| Crystal | Space group | Case | Functional | Remark | Result |
|---|---|---|---|---|---|
| Ti2W2AlC3 | P-6m2 | N substituting for C (next to 6 Ti), 16.7% N | DFT (PBEsol) | - | density of electronic states g(E) within roughly 0.4 eV on either side of the Fermi level 0.522 states/eV per atom |
| ordered W0.5Mo4.5Ge3 | C2 | point defect Pb_Mo (6-fold site), 1/18 substitution | vdW-DF-cx | - | density of electronic states g(E) within roughly 0.4 eV on either side of the Fermi level 0.768 states/eV per atom |
| ordered Mg0.5Hg0.5SnTe2 | P2/m | neutral point defect V_Hg, simulation box of 32 atoms | DFT (PBEsol) | - | density of electronic states g(E) within roughly 0.4 eV on either side of the Fermi level 0.291 states/eV per atom |
| ordered Mg0.5Hg0.5S | Cm | - | SCAN+rVV10 | - | harmonic mean of the directional hole effective masses 0.448 mₑ |
| (11-20) ordered Hf0.5Zr0.5N surface | P6_3/mmc | 7.9 Å thin film | DFT (PBEsol) | - | vacuum work function 3.40 eV |
| (010) BaMgF4 surface | Cmc2_1 | 7.3 Å thin film | r²SCAN+SOC | doubtful: it includes the strain energy of another functional's geometry | surface formation energy 0.36 J/m² |
| AgCu3Al2 | P3m1 | - | hybrid DFT (HSE06) | doubtful: it includes the strain energy of another functional's geometry | ΔEf -0.03 eV/atom |
| (101) MgYSc4 surface | P4/mmm | 9.6 Å thin film | r²SCAN+D3(BJ)+SOC | doubtful: it includes the strain energy of another functional's geometry | surface formation energy 1.33 J/m² |
| (10-10) ordered Ba0.5Ca0.5F surface | R-3m | 7.5 Å thin film | SOGGA | - | vacuum work function 2.44 eV |
| Pd2CuSn4 | C2/m | - | DFT (PBEsol) | - | mean atomic volume 20.5 Å³ per atom |
| (11-20) MgCu2Se2 surface | R-3m | 7.8 Å thin film | DFT (PBEsol) | - | computed band gap 0.72 eV |
| cubic perovskite BaNbO3 | Pm-3m | Zn substituting for Nb, 1 in 8 | PBEsol+DMFT | - | highest long-lived on-site d-electron moment in the paramagnetic (PM) phase 0.273 Bohr magnetons; largest instantaneous d-shell magnetic moment 1.461 Bohr magnetons |